According to PBEsol, the (10-11) surface of Fe3Ge2 (space group R-3m) (12.5 Å film) has a magnetic moment per atom of 1.01 μ_B/atom.

According to PBEsol, Fe₂PtAl₃ (space group P4/mmm, No. 123) has a magnetic moment per atom of 0.09 μ_B/atom.

According to SCAN+rVV10, Mn₃Si₂ (space group R-3m, No. 166) has a magnetic moment per atom of 1.52 μ_B/atom.

According to PBEsol, CrAl₄ (space group I4/m, No. 87) has a magnetic moment per atom of 0.09 μ_B/atom.

According to PBEsol, the (10-10) surface of CrNi5 (space group P-62m) (14.7 Å film) has a magnetic moment per atom of 0.17 μ_B/atom.

At the r²SCAN level, the (110) surface plane of Ti₂MnFe (space group P4/mmm, No. 123) (8.3 Å film) (remark: doubtful) shows a magnetic moment per atom of 0.60 μ_B/atom.

According to r2SCAN+rVV10, the (110) surface plane of CaV₃O₈ (space group C2/m, No. 12) (9.3 Å film) has a magnetic moment per atom of 0.08 μ_B/atom.

At the PBEsol+SOC level, the (11-20) surface of CeAgGe (space group P63mc) (6.7 Å film) shows a magnetic moment per atom of 0.25 μ_B/atom.

At the PBEsol level, a slab model of the (101) surface of Fe₂Co₄CGe₂ (about 12 Å thick ({111} on the underlying cubic axes), with Rh for the outermost Co) shows a magnetic moment per atom of 0.39 μ_B/atom.

At the HSE12s level, the (001) surface plane of Ir₂NiO₆ (space group P4₂/mnm, No. 136) (18.5 Å film) shows a magnetic moment per atom of 0.33 μ_B/atom.

At the HISS level, the (100) surface plane of Cd₄MnS₄Se (space group I-4, No. 82) (18.3 Å film) shows a magnetic moment per atom of 0.50 μ_B/atom.

At the optPBE-vdW level, Co₄PdPt₄Ni₄ (space group I4/m, No. 87) shows a magnetic moment per atom of 0.89 μ_B/atom.

At the HSE06 level, FeAlO₄ (space group I4₁md, No. 109) (remark: not the ground state) shows a magnetic moment per atom of 0.50 μ_B/atom.

According to SCAN+rVV10, the (11-20) surface plane of RuTlF₆ (space group R-3m, No. 166) (7.7 Å film) has a magnetic moment per atom of 0.38 μ_B/atom.

According to PBEsol, the (110) surface plane of IrCo₂Ga (space group F-43m, No. 216) (6.2 Å film) has a magnetic moment per atom of 0.93 μ_B/atom.

According to r²SCAN, the (110) surface of CeCu2In (space group Fm-3m) (4.7 Å film) has a magnetic moment per atom of 0.34 μ_B/atom.